Calculated properties

We ran harmonic transition-state theory on RPBE//rev-vdW-DF2 on the reaction AlH(CH3)2* → Al(CH3)2* + H* on Al-terminated γ-TiAl(110) precovered with 7.3 Br per nm² (surface cell area 1.37 nm²) (remark: the layer has a lower arrangement that the search missed; the barrier may be too high, as the path starts above the reactants' lowest state; the saddle has no imaginary mode on a rigid slab; the surface itself rearranges; may include a further rebuilding of the surface; any barrier to entering the layer is left out) and found that its base-10 logarithm of the reaction probability per incident gas molecule at 300 °C, if not blocked by the layer is -11.6.

We ran harmonic transition-state theory on RPBE//rev-vdW-DF2 on the reaction Si2H6* → 2 SiH3* on Rh(111) precovered with 2.5 Me-amd per nm² (1.57 nm² cell, Me-amd: N,N'-dimethylacetamidinate) (remark: the path may rise further; only an estimate, as no saddle converged; further bonds break past the saddle) and found that its base-10 logarithm of the reaction probability per incident gas molecule at 300 °C, if not blocked by the layer is -7.5.

We ran harmonic transition-state theory on RPBE//rev-vdW-DF2 on Si$_{3}$H$_{8}$(ads) → SiH$_{3}$SiHSiH$_{3}$(ads) + H(ads) on Si-terminated TaSi$_{2}$(10$\bar{1}$2), CH$_{3}$O-precovered at 7.9 nm⁻² (surface cell area 1.53 nm²) (remark: the layer has a lower arrangement that the search missed; the surface itself rearranges; counts from the reactant's rearranged layer; the top may be too high, as its layer is in a higher form than the reactant's; the search may have missed a lower arrangement of the layer; may include a further rebuilding of the surface; getting through the layer probably has a higher barrier; only an estimate, as no saddle converged; further bonds break past the saddle) and found that its base-10 logarithm of the reaction probability per incident gas molecule at 300 °C, if not blocked by the layer is -31.5.

We ran harmonic transition-state theory on RPBE//rev-vdW-DF2 on the reaction Ir(CH2CHCH2)3* → Ir(CH2CHCH2)2(CH2CCH2)* + H* on Ir(211) precovered with 2.2 CH2CHCH2 per nm² (1.82 nm² cell) (remark: may be too fast, as any rise to the separated fragments isn't counted) and found that its base-10 logarithm of the reaction probability per incident gas molecule at 300 °C, if not blocked by the layer is -24.0.

When the formation of CH$_{3}$* and OH* from CH$_{3}$OH* on molybdenum (110) precovered with CH$_{2}$CHCH$_{2}$ at an areal density of 2.7 × 10¹⁴ cm⁻² (surface cell area 1.12 nm²) is calculated with harmonic transition-state theory on optB88-vdW//rev-vdW-DF2 (remark: the same calculation in rev-vdW-DF2 missed its lab check on clean surfaces' barriers; any barrier to entering the layer is left out; only an estimate, as no saddle converged), the base-10 logarithm of the reaction probability per incident gas molecule at 300 °C, if not blocked by the layer is -2.6.

When the surface reaction SiH$_{2}$Cl$_{2}$(ads) → SiH$_{2}$Cl(ads) + Cl(ads) on Ni/Si-terminated NiSi(111) initially covered with CH$_{2}$CHCH$_{2}$ at 1.7 per nm² (surface cell area 1.16 nm²) is calculated with harmonic transition-state theory on RPBE//rev-vdW-DF2 (remark: any barrier to entering the layer is left out; the saddle is mainly another motion than the bond's breaking), the base-10 logarithm of the reaction probability per incident gas molecule at 300 °C, if not blocked by the layer is -9.6.

We ran harmonic transition-state theory on RPBE//rev-vdW-DF2 on the reaction HCOOH* → HCO* + OH* on Ru(0001) precovered with 5.9 O per nm² (1.02 nm² cell) (remark: the barrier may be too high, as the path starts above the reactants' lowest state; any barrier to entering the layer is left out) and found that its base-10 logarithm of the reaction probability per incident gas molecule at 300 °C, if not blocked by the layer is -12.5.

When the MoSi$_{2}$(112) surface reaction MoOCl$_{4}$* → MoOCl$_{3}$* + Cl* (tetragonal structure, Si-terminated slab, 6.5 at./nm² of preadsorbed Cl) (surface cell area 1.24 nm²) is calculated with harmonic transition-state theory on optB88-vdW//rev-vdW-DF2 (remark: the same calculation in rev-vdW-DF2 missed its lab check on clean surfaces' barriers; the saddle has no imaginary mode on a rigid slab; the surface itself rearranges; the layer rearranges into a higher form than its reference, and a lower one may exist; may include a further rebuilding of the surface; any barrier to entering the layer is left out; may be too fast, as any rise to the separated fragments isn't counted), the base-10 logarithm of the reaction probability per incident gas molecule at 300 °C, if not blocked by the layer is -2.7.